{"formula": "Cs2SrF4 (cesium strontium fluoride)", "sg": "Pbam", "xc": "r2SCAN", "atomic volume [Å^3/atom]": 23.9}
{"formula": "Ca2Co2Si (calcium cobalt silicide)", "sg": "C2/c", "xc": "r2SCAN", "atomic volume [Å^3/atom]": 18.7}
{"formula": "Na2CuAs", "sg": "Cmcm", "xc": "HSE06", "calculated band-gap energy [eV]": 1.29}
{"formula": "BaThBr6 (barium thorium bromide)", "sg": "C2/m", "xc": "r²SCAN+rVV10", "ρ_calc [g cm⁻³]": 5.23, "energy relative to the most stable decomposition products [meV per atom]": 46, "cohesive energy (E_coh) [eV/atom]": 4.33}